[r²SCAN+rVV10] cubic Ba2LiO6Ru (Fm-3m): volume = 12.8 Å³ per atom
[r²SCAN+D4] rhombohedral BaO3P (R3m): volume = 24.9 Å³ per atom